At the HSE06 level, K4TlAgS4 (space group I222) shows a theoretical E_g^dir of 2.36 eV and a theoretical electronic band gap E_g with SOC included of 2.36 eV.
At the r2SCAN level, the (104) surface of MnCo3Ga4 (space group P4/mmm) shows a surface formation energy of 1.43 J m-2.
At the r2SCAN+U level, CoLaO3 (space group C2/c) shows a density of 6.88 g/cc. In the lab, CoLaO3 (perovskite, R-3c) shows a density of 7.3 g/cm³ (from unit-cell volume).
At the r2SCAN level, a (21-30) slab of MnZr6Te2 (space group P-62m) shows a surface formation energy of 1.26 J m-2.